According to HSE06, Mn substituting for Ir in La2IrGe3 in Fmmm (1 in 4) (remark: doubtful) has an energy of substitution of 1.65 eV.